Calculated properties

DFT-r2SCAN run on monoclinic hafnia, La-Ta pair (LaHf–TaHf), ground-state structure at each charge state q (remark: the supercell may bias an open shell's anisotropy; not checked against measurements) finished: change in formation energy per unit tensile biaxial strain in the (001) plane for charge state -1 with the Fermi level at the valence band maximum = -250 meV/%, strain coefficient of the formation energy for uniaxial stress along [100], tension positive, charge state q = -1, E_F = VBM = -116 meV/%